Simulation summary

Crystal	System	Theory	Remark	Result
non-crystalline In–Ga–Zn oxide with [In]:[Ga]:[Zn] = 3:2:1	O atom (bonded to 2 In and 1 Ga at 1.83 to 2.22 Å), undefected host, quenched structure no. 3	HSE06 on r2SCAN geometries	such values missed their lab check; a learned potential made the glass	quadrupole coupling C_Q of ¹⁷O 4.23 MHz
amorphous Ga-Zn mixed oxide with a molar Ga-to-Zn ratio of 2:1	O atom (bonded to 3 Ga; 2.62 Å from the defect) at an O vacancy holding one H (charge -1; as H on metal; the missing O was bonded to 2 Ga and 1 Zn; nearest metals Ga at 1.6 Å, Zn at 1.8 Å, Ga at 3.1 Å, Zn at 3.4 Å and Ga at 3.5 Å)	LAK on r2SCAN geometries	such values missed their lab check; a learned potential made the glass; metals trap two of the electrons	quadrupole coupling C_Q of ¹⁷O 4.23 MHz
amorphous Ga-Zn mixed oxide with a molar Ga-to-Zn ratio of 5:1	O atom (bonded to 3 Ga; 2.66 Å from the defect) at an O vacancy with one H 2.4 Å away (charge -1; as H on metal; the missing O was bonded to 3 Ga; the metals nearest to the vacant site are Ga at 1.5 Å, Ga at 1.7 Å, Ga at 2.1 Å, Ga at 3.1 Å and Zn at 3.4 Å)	HSE06 on r2SCAN geometries	such values missed their lab check; a learned potential made the glass; metals trap two of the electrons	quadrupole coupling C_Q of ¹⁷O 5.79 MHz
amorphous In-Zn mixed oxide with a molar In-to-Zn ratio of 1:5	O atom (bonded to 5 Zn; to 4 Zn without the defect; 3.57 Å from the defect) at interstitial H (charge -1; as a hydroxyl; nearest metals Zn at 2.0 Å, Zn at 2.3 Å, Zn at 2.5 Å, Zn at 2.5 Å and Zn at 2.8 Å)	HSE06 on r2SCAN geometries	such values missed their lab check; a learned potential made the glass; it may ionize in a larger cell; metals trap two of the electrons, and in HSE06 such forms are almost never as stable as charge +1	quadrupole coupling C_Q of ¹⁷O 2.82 MHz
amorphous Ga-Zn mixed oxide with a molar Ga-to-Zn ratio of 1:5	O atom (bonded to 1 Ga and 2 Zn; to 1 Ga and 3 Zn without the defect; 3.37 Å from the defect) at an O vacancy (charge +2; the missing O was bonded to 4 Zn; nearest metals Zn at 2.0 Å, Zn at 2.2 Å, Zn at 2.6 Å, Zn at 2.9 Å and Zn at 3.3 Å)	DFT-r2SCAN	such values missed their lab check; a learned potential made the glass; the sign means little, as η is near 1	quadrupole coupling C_Q of ¹⁷O -4.75 MHz; field-gradient asymmetry η 0.96
amorphous In-Ga oxide (In:Ga = 2:1)	O atom (neighbours Ga at 1.86 Å (which has 4 O), In at 2.25 Å (5 O), In at 2.35 Å (6 O), In at 2.41 Å (6 O); 2.4 Å from the defect) at an O vacancy (charge 0; the missing O was bonded to 1 In and 2 Ga; nearest metals Ga at 1.7 Å, Ga at 2.0 Å, In at 2.4 Å, In at 2.9 Å and Ga at 3.7 Å)	LAK on r2SCAN geometries	such values missed their lab check; a learned potential made the glass; it may ionize in a larger cell; the sign means little, as η is near 1	quadrupole coupling C_Q of ¹⁷O -3.33 MHz; field-gradient asymmetry η 0.93
amorphous In-Zn mixed oxide with a molar In-to-Zn ratio of 1:2	O atom (bonded to 2 In and 1 Zn; to 3 In and 1 Zn without the defect; 3.85 Å from the defect) at interstitial H (charge +1; as a hydroxyl; nearest metals Zn at 2.4 Å, Zn at 2.5 Å, Zn at 2.5 Å, In at 2.6 Å and Zn at 2.6 Å)	DFT-r2SCAN	such values missed their lab check; a learned potential made the glass; the sign means little, as η is near 1	quadrupole coupling C_Q of ¹⁷O -2.15 MHz; field-gradient asymmetry η 0.99
amorphous In-Zn mixed oxide with a molar In-to-Zn ratio of 1:1	O atom (bonded to 4 In; 2.95 Å from the defect) at an O vacancy holding two H (charge +2; as one H on metal and a hydroxyl; the missing O was bonded to 2 In and 2 Zn; nearest metals Zn at 1.9 Å, In at 2.1 Å, Zn at 2.6 Å, In at 3.0 Å and In at 3.6 Å)	DFT-r2SCAN	such values missed their lab check; a learned potential made the glass; the sign means little, as η is near 1	quadrupole coupling C_Q of ¹⁷O -1.96 MHz; field-gradient asymmetry η 0.98
amorphous Ga-Zn mixed oxide with a molar Ga-to-Zn ratio of 1:2	O atom (bonded to 1 Ga and 3 Zn; 3.47 Å from the defect) at an O vacancy holding two H (charge +2; as one H on metal and a hydroxyl; the missing O was bonded to 2 Ga and 1 Zn; nearest metals Ga at 1.9 Å, Ga at 1.9 Å, Ga at 2.9 Å, Zn at 3.0 Å and Zn at 3.3 Å)	DFT-r2SCAN	such values missed their lab check; a learned potential made the glass; the sign means little, as η is near 1	quadrupole coupling C_Q of ¹⁷O -1.93 MHz; field-gradient asymmetry η 0.97
amorphous In-Ga mixed oxide with a molar In-to-Ga ratio of 1:2	O atom (bonded to 1 In and 3 Ga at 1.88 to 2.39 Å), undefected host, quenched structure no. 3	HSE06 on r2SCAN geometries	such values missed their lab check; a learned potential made the glass	quadrupole coupling C_Q of ¹⁷O 2.70 MHz
non-crystalline In–Ga–Zn oxide with [In]:[Ga]:[Zn] = 2:1:3	O atom (bonded to 1 In, 1 Ga and 2 Zn; 2.76 Å from the defect) at an O vacancy (charge 0; the missing O was bonded to 2 In and 1 Zn; nearest metals Zn at 1.3 Å, In at 2.1 Å, In at 2.2 Å, Ga at 2.9 Å and Ga at 3.0 Å)	DFT-r2SCAN	such values missed their lab check; a learned potential made the glass; the sign means little, as η is near 1	quadrupole coupling C_Q of ¹⁷O 4.28 MHz; field-gradient asymmetry η 0.91
non-crystalline In–Ga–Zn oxide with [In]:[Ga]:[Zn] = 5:1:6	O atom (bonded to 3 In and 1 Ga; 2.69 Å from the defect) at interstitial H (charge -1; as a hydroxyl; nearest metals Ga at 2.4 Å, In at 2.5 Å, Ga at 2.5 Å, Zn at 2.6 Å and Zn at 2.6 Å)	HSE06 on r2SCAN geometries	such values missed their lab check; a learned potential made the glass; it may ionize in a larger cell; metals trap two of the electrons, and in HSE06 such forms are almost never as stable as charge +1; includes a lasting rearrangement of the glass	quadrupole coupling C_Q of ¹⁷O 1.95 MHz
amorphous Ga₂O₃ (a-Ga₂O₃)	O atom (bonded to 3 Ga at 1.87 to 1.97 Å), undefected host, quenched structure no. 5	HSE06 on r2SCAN geometries	such values missed their lab check; a learned potential made the glass	quadrupole coupling C_Q of ¹⁷O 5.26 MHz
low-density a-InGaZnO₄ (ρ = 5.24 g/cm³)	O atom (bonded to 3 In; 3.66 Å from the defect) at interstitial H (charge -1; as a hydroxyl; nearest metals Zn at 2.6 Å, In at 2.7 Å, Ga at 3.4 Å, Ga at 3.5 Å and Zn at 3.6 Å)	HSE06 on r2SCAN geometries	such values missed their lab check; a learned potential made the glass; metals trap two of the electrons, and in HSE06 such forms are almost never as stable as charge +1; includes a lasting rearrangement of the glass	quadrupole coupling C_Q of ¹⁷O 4.70 MHz
non-crystalline In–Ga–Zn oxide with [In]:[Ga]:[Zn] = 3:1:2	O atom (bonded to 3 In and 1 Zn; 3.32 Å from the defect) at interstitial H (charge -1; as H on metal; nearest metals Zn at 1.6 Å, Zn at 1.8 Å, Zn at 3.0 Å, Zn at 3.6 Å and Ga at 3.7 Å)	HSE06 on r2SCAN geometries	such values missed their lab check; a learned potential made the glass; usually not the lowest form at this charge; includes a lasting rearrangement of the glass	quadrupole coupling C_Q of ¹⁷O 2.57 MHz
amorphous In-Zn mixed oxide with a molar In-to-Zn ratio of 2:1	O atom (bonded to 4 In; 2.78 Å from the defect) at interstitial H (charge -1; as H on metal; nearest metals In at 1.8 Å, In at 1.8 Å, In at 3.2 Å, In at 3.5 Å and In at 3.6 Å)	LAK on r2SCAN geometries	such values missed their lab check; a learned potential made the glass; usually not the lowest form at this charge; includes a lasting rearrangement of the glass	quadrupole coupling C_Q of ¹⁷O 2.79 MHz
non-crystalline In–Ga–Zn oxide with [In]:[Ga]:[Zn] = 5:1:3	O atom (bonded to 2 In and 1 Ga; 3.79 Å from the defect) at an O vacancy with one H 3.7 Å away (charge +1; as H on metal; the missing O was bonded to 3 In and 1 Zn; the metals nearest to the vacant site are Zn at 1.6 Å, In at 2.1 Å, In at 2.6 Å, Zn at 3.0 Å and In at 3.0 Å)	LAK on r2SCAN geometries	such values missed their lab check; a learned potential made the glass	quadrupole coupling C_Q of ¹⁷O 3.39 MHz
amorphous In-Zn mixed oxide with a molar In-to-Zn ratio of 1:3	O atom (bonded to 2 In and 2 Zn; 2.56 Å from the defect) at interstitial H (charge -1; as a hydroxyl; nearest metals Zn at 2.5 Å, Zn at 2.6 Å, Zn at 2.7 Å, Zn at 2.7 Å and In at 2.9 Å)	LAK on r2SCAN geometries	such values missed their lab check; a learned potential made the glass; it may ionize in a larger cell; metals trap two of the electrons, and in HSE06 such forms are almost never as stable as charge +1; includes a lasting rearrangement of the glass	quadrupole coupling C_Q of ¹⁷O -2.80 MHz
amorphous In-Ga-Zn oxide (In:Ga:Zn = 2:3:1)	O atom (bonded to 1 In and 2 Ga at 1.85 to 2.08 Å), defect-free, quenched sample 3	DFT-r2SCAN	such values missed their lab check; a learned potential made the glass	quadrupole coupling C_Q of ¹⁷O 4.64 MHz; field-gradient asymmetry η 0.67
amorphous In-Ga oxide (In:Ga = 1:1)	O atom (neighbours Ga at 1.88 Å (which has 4 O), Ga at 1.98 Å (5 O), In at 2.20 Å (5 O), In at 2.61 Å (5 O); 2.25 Å from the defect) at an O vacancy (charge 0; the missing O was bonded to 3 In and 1 Ga; nearest metals In at 1.7 Å, In at 2.0 Å, In at 2.4 Å, Ga at 2.4 Å and Ga at 3.4 Å)	HSE06 on r2SCAN geometries	such values missed their lab check; a learned potential made the glass	quadrupole coupling C_Q of ¹⁷O 4.09 MHz; field-gradient asymmetry η 0.50
amorphous In-Zn mixed oxide with a molar In-to-Zn ratio of 5:1	O atom (bonded to 4 In at 2.07 to 2.46 Å), undefected host, quenched structure no. 7	HSE06 on r2SCAN geometries	such values missed their lab check; a learned potential made the glass	quadrupole coupling C_Q of ¹⁷O 3.59 MHz
amorphous In-Ga mixed oxide with a molar In-to-Ga ratio of 1:5	O atom (bonded to 1 In and 2 Ga; 2.80 Å from the defect) at interstitial H (charge -1; as H on metal; nearest metals Ga at 1.6 Å, Ga at 2.9 Å, In at 3.4 Å, In at 3.4 Å and Ga at 3.5 Å)	DFT-r2SCAN	such values missed their lab check; a learned potential made the glass; usually not the lowest form at this charge	quadrupole coupling C_Q of ¹⁷O 5.49 MHz; field-gradient asymmetry η 0.33
non-crystalline In–Ga–Zn oxide with [In]:[Ga]:[Zn] = 1:3:6	O atom (bonded to 1 In, 1 Ga and 2 Zn; 3.52 Å from the defect) (the higher in coupling of 2 such) at interstitial H (charge +1; as a hydroxyl; nearest metals Ga at 2.4 Å, Ga at 2.5 Å, Zn at 2.8 Å, In at 3.4 Å and Zn at 3.5 Å)	HSE06 on r2SCAN geometries	such values missed their lab check; a learned potential made the glass	quadrupole coupling C_Q of ¹⁷O -2.09 MHz
non-crystalline In–Ga–Zn oxide with [In]:[Ga]:[Zn] = 1:1:4	O atom (bonded to 1 In, 1 Ga and 2 Zn; 3.71 Å from the defect) at an O vacancy with one H 3.0 Å away (charge -1; as H on metal; the missing O was bonded to 1 In and 2 Zn; the metals nearest to the vacant site are In at 1.5 Å, Zn at 1.7 Å, Zn at 2.6 Å, Ga at 3.1 Å and Zn at 3.1 Å)	DFT-r2SCAN	such values missed their lab check; a learned potential made the glass; metals trap two of the electrons, and in HSE06 such forms are almost never as stable as charge +1; the sign means little, as η is near 1	quadrupole coupling C_Q of ¹⁷O -2.91 MHz; field-gradient asymmetry η 0.91
amorphous Ga-Zn mixed oxide with a molar Ga-to-Zn ratio of 1:1	O atom (bonded to 4 Zn; 2.62 Å from the defect) at an O vacancy holding one H (charge -1; as H on metal; the missing O was bonded to 1 Ga and 3 Zn; nearest metals Zn at 1.7 Å, Ga at 1.7 Å, Zn at 1.8 Å, Zn at 2.1 Å and Zn at 3.7 Å)	HSE06 on r2SCAN geometries	such values missed their lab check; a learned potential made the glass; it may ionize in a larger cell; metals trap two of the electrons; the sign means little, as η is near 1	quadrupole coupling C_Q of ¹⁷O 2.20 MHz
non-crystalline In–Ga–Zn oxide with [In]:[Ga]:[Zn] = 3:1:1	O atom (bonded to 1 In, 1 Ga and 2 Zn; to 1 In, 1 Ga and 1 Zn without the defect; 3.34 Å from the defect) at interstitial H (charge -1; as a hydroxyl; nearest metals Ga at 2.6 Å, Ga at 2.7 Å, In at 2.7 Å, In at 2.8 Å and In at 3.2 Å)	LAK on r2SCAN geometries	such values missed their lab check; a learned potential made the glass; metals trap two of the electrons, and in HSE06 such forms are almost never as stable as charge +1	quadrupole coupling C_Q of ¹⁷O 3.49 MHz
non-crystalline In–Ga–Zn oxide with [In]:[Ga]:[Zn] = 1:3:2	O atom (bonded to 2 In, 1 Ga and 1 Zn at 1.88 to 2.22 Å), undefected host, quenched structure no. 8	HSE06 on r2SCAN geometries	such values missed their lab check; a learned potential made the glass; the sign means little, as η is near 1	quadrupole coupling C_Q of ¹⁷O 3.08 MHz
non-crystalline In–Ga–Zn oxide with [In]:[Ga]:[Zn] = 4:1:1	O atom (bonded to 2 In, 1 Ga and 1 Zn; 3.05 Å from the defect) at an O vacancy (charge +2; the missing O was bonded to 4 In; nearest metals In at 2.0 Å, In at 2.6 Å, In at 2.6 Å, In at 2.7 Å and In at 3.6 Å)	LAK on r2SCAN geometries	such values missed their lab check; a learned potential made the glass; includes a lasting rearrangement of the glass	quadrupole coupling C_Q of ¹⁷O 2.81 MHz
amorphous In-Ga-Zn oxide (In:Ga:Zn = 1:4:1)	O atom (bonded to 2 Ga and 1 Zn at 1.80 to 1.98 Å), defect-free, quenched sample 3	DFT-r2SCAN	such values missed their lab check; a learned potential made the glass	quadrupole coupling C_Q of ¹⁷O -4.88 MHz; field-gradient asymmetry η 0.76
amorphous In-Ga-Zn oxide (In:Ga:Zn = 2:1:1)	O atom (bonded to 1 In, 2 Ga and 1 Zn; 2.91 Å from the defect) at interstitial H (charge -1; as H on metal; nearest metals In at 1.8 Å, In at 1.9 Å, Zn at 2.7 Å, Zn at 3.0 Å and In at 3.2 Å)	LAK on r2SCAN geometries	such values missed their lab check; a learned potential made the glass; usually not the lowest form at this charge	quadrupole coupling C_Q of ¹⁷O -1.13 MHz
non-crystalline In–Ga–Zn oxide with [In]:[Ga]:[Zn] = 10:1:1	O atom (bonded to 2 In and 1 Ga; 3.15 Å from the defect) at interstitial H (charge -1; as a hydroxyl; nearest metals In at 2.4 Å, In at 2.7 Å, In at 2.8 Å, Ga at 2.9 Å and In at 3.4 Å)	DFT-r2SCAN	such values missed their lab check; a learned potential made the glass; the structure isn't a minimum in HSE06; it may ionize in a larger cell; metals trap two of the electrons, and in HSE06 such forms are almost never as stable as charge +1; includes a lasting rearrangement of the glass	quadrupole coupling C_Q of ¹⁷O 5.44 MHz; field-gradient asymmetry η 0.64